Simulation summary

r2SCAN run on Zr2N2O (C2/m), +2% biaxial strain in the (100) plane finished: volume = 12.4 Å³/atom
rVV10 run on carbon disulfide (CS2) (P42/mnm), under 0.5 GPa pressure finished: volume = 24.2 Å³/atom